- O vacancy with added H near the interface of SiO2 on Si(001) (model 2), distance from interface 1 into the Si: 0.8 Å: r2SCAN (remark: one site in one model; not checked against measurements) binding energy (positive = bound) relative to interstitial H located 7.0 Å into the Si, with the Fermi level at the Si valence band maximum 0.70 eV